The point defect S_O in cubic Ba3 Mg1 O1 [Pm-3m] (1/8 substitution) was studied in TM, where its density of electronic states g(E) within roughly 0.4 eV on either side of the Fermi level equals 0.998 states/eV per atom. rhombohedral O6 Pb3 Sn1 [R-3] was studied in MACE-MPA-0 (machine-learned potential) (remark: without LO-TO splitting), where its ω_max(Γ) equals 616 1/cm. A slab model of the (110) surface of Ba3 Ge4 Pd2 (roughly 8 angstroms thick, using the ordered phase's crystallographic axes, outermost palladium atoms replaced by nickel) was studied in PBEsol, where its average distance from each atom to its closest neighbor equals 2.614 angstrom, its thickness t measured between outermost atomic centres equals 6.564 angstrom and its distance from a substituted site to the nearest host atom in the film equals 2.287 angstrom. Within HISS, orthorhombic Cd1 Cu2 Ge1 Se4 (010) [Pmn21] (13.7 Å thick layer) is found to have a theoretical direct band gap of 1.334 eV. As measured, bulk Cd1 Cu2 Ge1 Se4 (wurtz-stannite, Pmn21) has a band gap of 1.2 eV (300 K, direct). Within r2SCAN+SOC, the point defect Al_Ge in tetragonal B2 Ge1 Mg2 Rh5 [P4/mbm] (1/4 substitution) is found to have a density of electronic states g(E) within roughly 0.4 eV on either side of the Fermi level of 0.221 states/eV per atom. ZrFeNi2Pd2 [Imm2] was studied in LDA, where its net spin moment equals 0.6 Bohr magnetons per atom. Within MS-B86bl, a slab model of the (100) surface of Cu1 Sb2 Yb1 (about 13 Å thick, with yttrium in place of the outermost ytterbium) is found to have a work function of 3.9 eV. Within BEEF-vdW, the point defect Ga_Li in ferroelectric LiNbO3 [R3c] (1/8 substitution) (remark: doubtful: the cell isn't fully relaxed) is found to have a theoretical largest gap near EF of 3.216 eV and a theoretical E_LUMO − E_HOMO of 0.000 eV. Experiment gives undoped LiNbO3 (ferroelectric, R3c) an optical gap of 3.78 eV (direct, optical absorption). Within N12, a slab model of the (11-20) surface of C1 F2 Y2 (roughly 7 angstroms thick, using the ordered phase's crystallographic axes, outermost yttrium atoms replaced by scandium) is found to have an electron affinity χ of 2.0 eV. tetragonal O2 S1 Si1 Sr1 [P4/mmm] was studied in r2SCAN, where its D_calc equals 4.529 g/cm^3, its average distance from each atom to its closest neighbor equals 2.134 angstrom, its average nearest-neighbor distance around O (CN = 2) equals 1.900 angstrom and its average nearest-neighbor distance around S (CN = 2) equals 2.283 angstrom. A nanosheet of orthorhombic Cl1 O1 Sc1 [Pmmn] (thickness 1 layer) was studied in r2SCAN+D3(BJ), where its cleavage energy Ecl equals 0.2 J/m^2. Within r2SCAN, monoclinic Cu1 Hg1 In1 Te3 (010) [Cm] (8.9 Å thick layer) is found to have an average distance from each atom to its closest neighbor of 2.634 angstrom, a height difference between the highest and lowest nuclei in the film of 7.234 angstrom and a smallest interatomic separation of 2.518 angstrom. Within HSEsol, the neutral point defect V_Si (site 4 of 5) in trigonal Co2 Hf1 Ni1 Si5 [P3m1] (36 atoms per supercell) is found to have a density of electronic states g(E) within roughly 0.4 eV on either side of the Fermi level of 0.255 states/eV per atom. Within TPSS, K2PtIBr3 [Amm2] (remark: doubtful: it includes the strain energy of another functional's geometry) is found to have a formation energy of -1.1 eV/atom. Within HSE06, the neutral point defect V_As (next to 2 Ga and 2 In) in monoclinic Al1 As6 Ga3 In2 [P2] (24 atoms per supercell) (remark: doubtful) is found to have a total spin moment ms of the cell of 0.000 μB and a highest spin magnetic moment among all atomic sites of 0.000 μB. Within HSE06, monoclinic Ag2 Cu21 Ir1 [P2/m] is found to have a density of electronic states g(E) within roughly 0.4 eV on either side of the Fermi level of 0.247 states/eV per atom and a ΔE_mix vs. Pmmm AgCu7 and Pmmm IrCu7 of 6.126 meV/atom. Within PBEsol+DMFT, a slab model of the (110) surface of Fe4 Ge1 (about 9 Å thick, with osmium in place of the outermost iron) is found to have a largest persistent d-electron local moment in the paramagnet of 1.519 μB and a maximum instantaneous local moment of a d shell of 2.207 μB. Within PBEsol, a slab model of the (010) surface of Mg1 Sc3 Zn1 (film thickness ca. 10 Å, Miller indices {001} in the underlying tetragonal lattice, Li substitution at the outermost Sc positions) is found to have an average distance from each atom to its closest neighbor of 2.839 angstrom, a thickness t measured between outermost atomic centres of 6.915 angstrom and a distance from a substituted site to the nearest host atom in the film of 2.798 angstrom. Within LDA, tetragonal Co1 Pd3 (110) [P4/mmm] (7.6 Å thick layer) is found to have a work function of 5.3 eV. The neutral point defect V_Mg in triclinic Au9 Mg2 [P-1] (33 atoms per supercell) was studied in r2SCAN+SOC, where its density of electronic states g(E) within roughly 0.4 eV on either side of the Fermi level equals 0.266 states/eV per atom. Within r2SCAN+SOC, monoclinic Br4 Cs2 F2 Ta1 [C2/m] is found to have a density of electronic states g(E) within roughly 0.4 eV on either side of the Fermi level of 0.302 states/eV per atom. cubic In1 Pt1 Ti6 [Pm-3] was studied in r2SCAN, where its a-axis lattice constant equals 5.121 angstrom. The neutral point defect Sn_Au in hexagonal Au1 Na2 Sn3 [P63/mmc] (relative to the pure elements, supercell of 24 atoms) was studied in HSE06 (remark: doubtful: it includes the strain energy of another functional's geometry), where its formation enthalpy equals 1.3 eV. The point defect Fe_Ga in trigonal C3 Ga2 N3 V8 [P-3m1] (25% Fe doping) was studied in r2SCAN (remark: doubtful), where its density of electronic states g(E) within roughly 0.4 eV on either side of the Fermi level equals 0.626 states/eV per atom, its spin polarization near the Fermi level equals 8.84 %, its total spin moment ms of the cell equals 3.154 μB and its highest spin magnetic moment among all atomic sites equals 2.938 μB.